| crystal | case | method | remark | Ga 2p binding energy relative to the average for gallium in the defect-free film [eV] |
|---|---|---|---|---|
| amorphous ternary oxide containing indium and gallium in a mole ratio of 1 to 5 | Ga atom (neighbours O at 1.78, 1.82, 1.89 and 1.94 Å; nearest metal Ga at 2.66 Å; 3.71 Å from the defect) at an O vacancy (charge +2; the missing O was bonded to 2 In and 2 Ga; nearest metals Ga at 1.7 Å, Ga at 2.2 Å, In at 2.5 Å, In at 2.9 Å and Ga at 3.1 Å) | HSE06 ΔSCF on r²SCAN geometries | not checked against measurements; a learned potential made the glass; includes a lasting rearrangement of the glass; without the cell's charged background, about 0.2 eV higher per unit of positive charge | 0.64 |